formula & case & functional & remark & result \\
\hline
Si(111) whose top-layer Si atoms each carry one H & etch step (*Si)SiCl3 + Cl(g) → *Si• + SiCl4(g) (Cl• breaking the last Si-Si back bond; once the site has reacted with 2 HCl), 1.15 nm² surface cell & r2SCAN+rVV10 & its electronic state is in doubt & silicon-chlorine distance in the transition-state geometry, for the bond that forms 2.87 Å; Si-Si distance at the transition state, a bond that the reaction breaks 2.52 Å; lower bound on the imaginary-mode wavenumber of the transition state 229 cm⁻¹ \\
α-cristobalite SiO2(101) with 4.9 Si-H per nm² & reaction Si-H* + MoCl5 → Si-Cl* + MoHCl4, 1.63 nm² cell & r2SCAN+rVV10 & - & Si–Cl separation at the saddle point for the bond that forms 2.49 Å; Mo–H separation at the saddle point for the bond that forms 1.82 Å; d_TS(Si–H) of the bond cleaved in the reaction 1.61 Å; d_TS(Mo–Cl) of the bond cleaved in the reaction 2.49 Å; lower limit on the imaginary-mode wavenumber at the TS 100 cm⁻¹; ΔZPE‡ relative to the separated reactants -0.01 eV \\